Computed values

We ran PBE on AlNi (P4/mmm, tetragonal) (remark: doubtful) and found that its elastic-constant Debye temperature TD is 506.4 K.
When a (100)-oriented ZrTiO4 surface (Pmma, orthorhombic) (9.7 Å film) is calculated with r2SCAN+D3(BJ), the E_vac − E_VBM is 6.68 eV.
When Sn replacing P (SnP) (next to 3 Al and 1 Ga) in GaAlP2 (P3m1, trigonal) (1 in 18) is calculated with PBEsol (remark: doubtful: the moment doesn't fit the electron count, so bands are partly filled on this k-mesh), the total magnetic moment per cell is 0.760 Bohr magnetons and the maximum site-projected spin moment is 0.160 Bohr magnetons.
We ran MACE-MPA-0 (machine-learned potential) on a (110)-oriented B2 YRh surface (4.8 Å film) and found that its γ_surf is 1.04 J/m².
We ran PBEsol on N replacing O (NO) (site 6 of 8) in Zr2TiGeO8 (Cm, monoclinic) (12.5% N) and found that its total magnetic moment per cell is 1 Bohr magnetons and its maximum site-projected spin moment is 0.481 Bohr magnetons.
When a (100)-oriented tetragonal ZrO2 surface (3.6 Å film) is calculated with LDA (remark: doubtful: it includes the strain energy of another functional's geometry), the γ_surf is 1.16 J/m². As measured, ZrO2 (tetragonal, P42/nmc) has a mean surface energy of 0.9 J/m² (powder, nanostructure, surface enthalpy, nanocrystalline, area from XRD crystallite size, oxide melt solution calorimetry).
When Nb replacing Mo (NbMo) (15-fold site) in Mn5Si3-type Mo5Si3 (1 in 20) is calculated with PBE, the substitution energy is -0.67 eV.
We ran PET-MAD-S 1.6 (machine-learned potential) on ThRhAl (P-62m) and found that its heat of formation is -0.97 eV atom⁻¹.
We ran rigid-ion Morse (force field) on a (001)-oriented Ti2SnGeO8 surface (Immm, orthorhombic) (9.8 Å film) and found that its γ_surf is 1.76 J/m².
We ran LDA on TaSTe (R3m, rhombohedral) and found that its average DOS within approximately ±0.2 eV of the Fermi level is 0.717 states/eV per atom and its mean Fermi velocity ⟨vF⟩ is 3.958 10⁵ m/s.
We ran HSE06 on a (111)-oriented vacancy-ordered double perovskite Rb2PdCl6 surface (Fm-3m, cubic) (22.7 Å film) and found that its E_vac − E_VBM is 7.59 eV.
We ran LDA on a neutral P vacancy (site 1 of 2) in Ga2PAs (Cm) (32-atom cell, from the pure elements) (remark: doubtful: it includes the strain energy of another functional's geometry) and found that its energy of formation is 3.54 eV.